When Ge–O bond cleavage in Ge(OGeH₃)(OH)₂-OGeH₃ (a cluster model of GeO₂) by HF in aqueous solution (3 further explicit waters, etchant at 1 mol/L, associative path) is calculated with ωB97M-V/SMD//B3LYP-D4 (remark: this method missed its lab check), the electronic energy of the exit-channel complex relative to the separated-reactant asymptote is -46.3 kJ mol⁻¹.

When the etch step (*Ge)2GeF2 + HF(g) → (*Ge)GeF3 + *GeH (HF breaking the Ge-Ge back bond; once the site has reacted with 1 F2) on Ge(100)-(2×1), with one F on each dimer atom (1.28 nm² cell) is calculated with r2SCAN+rVV10 (remark: not checked against measurements), the initial-state adsorption energy Ead (negative for binding) is -0.57 eV and the reaction energy ΔEr (product relative to isolated reactants) is -0.03 eV.

When RhF₂/Rh(111) is calculated with r2SCAN+rVV10//rev-vdW-DF2 (remark: the same calculation in rev-vdW-DF2 missed its lab check; the slab's lower magnetic state isn't used), the reaction energy of formation from solid rhodium, gaseous HF and gaseous H₂ is 0.60 eV.

We ran DD-PBE0 on the N_O defect in a-In-Ga-Zn-O with a cation ratio of In:Ga:Zn = 1:1:4 (at an O site originally bonded to Ga at 1.83 Å, Zn at 1.98 Å, In at 2.05 Å) (remark: a learned potential made the glass; not checked against measurements, and a related check on crystals missed; a single hole may be bound too weakly; one site in one model) and found that its (+/0) level's depth below the conduction band minimum is 1.00 eV, its (0/−) level's depth below the conduction band minimum is 0.80 eV, its (+/0) level relative to the valence band maximum is 2.17 eV and its (0/−) level relative to the valence band maximum is 2.37 eV.

We ran r2SCAN+rVV10 on O-deficient, Al-doped monoclinic ZrO₂ (P21/c), 6.25% of cation sites holding Al and 1.56% of O sites empty for charge neutrality (stress-free, one quasi-random Zr30Al2O63 cell) (remark: not checked against measurements) and found that its direction-averaged optical permittivity is 4.75.

When CHCHCHCHCH on the Ni/Si-terminated (111) surface of NiSi is calculated with rev-vdW-DF2, the net charge of the adsorbed species by Bader analysis is -2.72 e, the Δφ on adsorption at 1.16 nm² per adsorbate is -0.48 eV and the ω_max of the adsorbate (harmonic) is 3043 1/cm.

When the gas-phase dissociative electron attachment e⁻ + SnCl(NMe2)2 → Sn(NMe2)2 + Cl⁻ is calculated with PBE0-D3(BJ)//ωB97X-D3(BJ) (remark: not checked against measurements), the Eth (thermochemical, 0 K) is -1.12 eV.

We ran r2SCAN+rVV10//rev-vdW-DF2 on SiI₃N(C(CH₃)(NCH(CH₃)₂))(CH(CH₃)₂)* dissociation on Si-terminated NiSi₂(111) (forming SiI₂N(C(CH₃)(NCH(CH₃)₂))(CH(CH₃)₂)* + I*) (remark: not checked against measurements; a lower, chelated state may have been missed) and found that its ΔrE for separately adsorbed species is -1.76 eV.

When C on O's site in wurtzite ZnO [P63mc] (charge 0, spin 1, about C1 symmetry, nucleus: O with 4 Zn at 1.97 to 2.00 Å, 3.18 Å from the atom with the most spin, mean of 2 alike) is calculated with DFT-HSE06, the oxygen-17 hyperfine interaction tensor eigenvalue closest to zero is -6.97 MHz, the intermediate-magnitude principal value of the ¹⁷O hyperfine tensor is -7.10 MHz, the largest-magnitude principal value of the ¹⁷O hyperfine tensor is -17.6 MHz and the core-polarization contribution to the ¹⁷O isotropic hyperfine coupling constant is 2.85 MHz.

When the reaction O-H* + SiH(NMe2)3 → O-Si(NMe2)3* + H2 (first ligand exchange) on a-SiO₂ at a surface coverage of 4.1 OH/nm² (1.45 nm² cell) is calculated with HSE06-D3(BJ)//r2SCAN+rVV10 with a ωB97M-V cluster correction (remark: r2SCAN+rVV10 missed its lab check on barriers; includes a rearrangement after desorption; one patch of a glass that a learned potential made), the overall Ea (max. rise from any state to a later state, incl. desorption) is 1.86 eV.

When cleavage through a sheet of interstitial H in the (0001) plane of Co [P6₃/mmc] (6.37 H per nm² or 1 per 3 primitive cells of the plane, neutral cell, cut between atomic planes 1.98 Å apart) is calculated with r2SCAN on rescaled PBEsol geometries, the E_seg per H atom (bulk → relaxed cleavage surface, negative values weaken cohesion) is -0.73 eV and the relative change in relaxed work of separation with respect to the pure crystal is -16.8 %.

When the reaction PH2* + H* → PH* + H2(g) (elimination from an adsorbed fragment; the group's H leaves with the other site's H, and its P atom bonds to that site) at neighbouring atoms of two dimers in one row (Ge-PH2 and Ge-H) on otherwise H-passivated Si(001)-2×1 surface (2.36 nm² cell) is calculated with transition-state theory on HSE06-D3(BJ)//r2SCAN+rVV10 (remark: not checked against measurements; a spin crossing wasn't calculated), the log10 of the rate constant in s⁻¹ at 400 °C is -1.0, the log10 of the rate constant in s⁻¹ at 600 °C is 2.7, the log10 of the rate constant in s⁻¹ at 800 °C is 5.0 and the log10 of the rate constant in s⁻¹ at 1000 °C is 6.6.

We ran binary-encounter-Bethe (BEB) theory on Hartree-Fock orbitals with an ωB97M-V threshold on gaseous SiCl3I (name: trichloroiodosilane) (remark: not checked against measurements) and found that its k_ion (Maxwellian electrons, kBT = 2 eV) is 4.2e-16 m³/s, its k_ion (Maxwellian electrons, kBT = 3 eV) is 3.6e-15 m³/s, its k_ion (Maxwellian electrons, kBT = 5 eV) is 2.4e-14 m³/s and its k_ion (Maxwellian electrons, kBT = 10 eV) is 1.2e-13 m³/s.

When the gas-phase dissociative ionization e⁻ + Pt(CO)2(OH2) → Pt(CO)2 + H2O⁺ + 2 e⁻ is calculated with CCSD(T)//ωB97X-D3(BJ) (remark: not checked against measurements), the Eth (thermochemical, 0 K) is 12.58 eV.

We ran PBE0-D3(BJ)/SMD//B3LYP-D4 with 12 explicit outer waters on the aqueous equilibrium [VOF(OH)(H2O)3]⁺ ⇌ [VOF(OH)2] + 2 H2O + H⁺ (remark: the same calculation in ωB97M-V/SMD missed its lab check; the method's mean absolute error on like measurements is 2.2 log units; a species often fell apart among outer waters) and found that its acid dissociation exponent at 25 °C is -5.0.

We ran DFT-HSE06 on TiIrGe [Pnma] (r2SCAN structure, axes b < a < c) and found that its average carrier speed at the Fermi level is 3.00 ×10⁵ m/s.

We ran HSE06 ΔSCF on a Si atom (bonded to 3 N at 1.63 to 1.85 Å and 1 O at 1.69 Å; 1.6 Å from the defect's centre; 4.0 Å into the amorphous Si2N2O from the interface) at an N dangling bond (backed by two Si) (charge -1; 4.5 Å into the amorphous Si2N2O from the interface) in a stack of Si(001) with an overlayer of Si₂N₂O (remark: atoms' shifts narrowly missed their lab check; one small model of the interface; the frozen core made Si's shifts 12% too large in test molecules) and found that its Si 2p core-level shift (CLS) referenced to the same atom in the defect-free cell is -1.55 eV.

When the gas-phase dissociative ionization e⁻ + PhCOOH → C7H5O2 (SMILES [O]C(=O)c1ccccc1) + H⁺ + 2 e⁻ (parent molecule: benzoic acid) is calculated with B2GP-PLYP-D3(BJ)//ωB97X-D3(BJ) (remark: this method's mean absolute error is over its lab check's limit), the Eth (thermochemical, 0 K) is 18.10 eV.

We ran TASK on defect complex V_O + 2 H near the heterointerface of an amorphous Al₂O₃ film on amorphous InGa₃Zn₂O₈ (1.1 Å into the amorphous InGa3Zn2O8 from interface 1) (remark: one site in one model; the passivant doesn't stay bonded at the defect; includes a wider rearrangement of the stack; the same calculation in HSE06 missed its lab check) and found that its thermodynamic charge-state transition energy (+4/+2) measured from the valence band top of amorphous InGa₃Zn₂O₈ is 1.64 eV.

We ran PBE0-D3(BJ) on the gas-phase reaction Ir(MeCp)(cod) + NH3 → Ir(NH2)(cod) + MeCpH (cod: 1,5-cyclooctadiene) (remark: not checked against measurements; a species has a lower, rearranged form) and found that its reaction enthalpy ΔHr at T = 298 K is 224.2 kJ mol⁻¹ and its ΔS_rxn at 298 K and 1 bar is 51 J/(mol K).

We ran ωB97M-V//ωB97X-D3(BJ) on B(SiCl₃)Cl₂⁻(g) → BCl₂⁻(g) + SiCl₃(g) (remark: not checked against measurements) and found that its 0 K dissociation energy is 3.94 eV.

We ran r2SCAN+rVV10 on a substrate-free ZrO₂ film with a thickness of 6 cation layers, cut parallel to the (001) plane of the polar Pca21 crystal (polar axis c, with 1 H2O taken up on each face per 27 Å² cell, faces named by its polarization as cut) (remark: not checked against measurements; the film left that phase as it relaxed, and what it became depends on the search; sensitive to the arrangement of H; the k-mesh can miss a band edge) and found that its IE (positive polar face) is 7.01 eV, its VBM depth below the vacuum level of the negative polar face is 7.11 eV, its electron affinity of the positive polar surface is 2.82 eV, its electron affinity of the negative polar surface is 2.91 eV and its calculated band gap (counting any surface states) is 4.19 eV.

When an O interstitial defect in C [Fd-3m] (charge 0, atom: C with 4 C at 1.46 to 1.55 Å, 3.2 Å from the defect) is calculated with HSE06 ΔSCF on r2SCAN geometries (remark: such values missed their lab check), the change in carbon 1s binding energy from its perfect-crystal value is -0.27 eV.

We ran r2SCAN+rVV10 on a short-circuited RuAl/PbTiO₃/RuAl (001) heterostructure with Ru-terminated RuAl and with PbTiO₃ in the tetragonal P4mm phase (17 cation planes thick, ending in TiO2, CsCl-type RuAl strained to fit the film, abrupt single-domain model) (remark: not checked against measurements) and found that its average out-of-plane polar cation–anion displacement in the bulk is 0.41 Å.